DFT results

Formula; Symmetry; Case; Method; Calculated bandgap energy [eV]; measured
V5C3P2; R-3m; -; hybrid DFT (HSE06); 0.00; -
Mg2GeO4; I4/mmm; at 16 GPa; r²SCANh; 5.04; Mg2GeO4 (spinel, Fd-3m): optical gap 5.1 eV (film, spectroscopic ellipsometry)
As4S5; P21/m; -; evGW@r²SCAN; 3.44; -
Rb2AgBr7; I4/mmm; -; hybrid DFT (HSE06); 1.29; -
Ti4Mn3Ru; Pmmm; on the lattice of V4Mn3Ru; MS-PBEl; 0.00; -
Sr2Bi2O7; C2/m; on the lattice of Ba2Bi2O7; hybrid DFT (HSE06); 2.29; -
Fe10CoPd; C2/m; +2% uniaxial strain along [010], other dimensions held; r²SCAN+rVV10; 0.00; -
Cd2MgZn3S6; Pm; -; TASK; 3.28; -
CuAlSSe; Cc; P1 order with 67% unlike pairs; M05; 3.81; -
Ta4VW; P4mm; -; hybrid DFT (HSE06); 0.00; -
VMo3; Fm-3m; at 5 GPa; PBEsol+DMFT; 0.00; -
Ba4Zr3TiO12; P4/mmm; -; HSE03; 2.93; -